{"compound": "unmodified iridium (111)", "system": "ordered monolayer of the thiol C11H25NS (R-SH → RS* + ½ H2, R = 11-aminoundecyl), 4.49 molecules per nm², 2 per cell", "method": "r2SCAN+rVV10 on rev-vdW-DF2 geometries", "remark": "not checked against measurements; a thicker slab probably binds a little more strongly", "reaction energy per molecule (from the uncoated surface and the gas, negative if favourable) [eV]": -2.89}
{"compound": "bare m-ZrO2(-111) surface", "system": "ordered monolayer of the thiol C11H24OS (R-SH → RS* + H*, R = 11-hydroxyundecyl, H* on a surface anion), 2.25 molecules per nm², 1 per cell", "method": "optB88-vdW on rev-vdW-DF2 geometries", "remark": "not checked against measurements", "reaction energy per molecule (from the uncoated surface and the gas, negative if favourable) [eV]": -2.77}
{"compound": "clean α-Al2O3(1-102) surface", "system": "ordered monolayer of the phosphonic acid C12H27O3P (R-PO(OH)2 → RPO3H* + H*, R = dodecyl, H* on a surface anion), 4.11 molecules per nm², 1 per cell", "method": "BEEF-vdW on rev-vdW-DF2 geometries", "remark": "not checked against measurements", "reaction energy per molecule (from the uncoated surface and the gas, negative if favourable) [eV]": -4.14}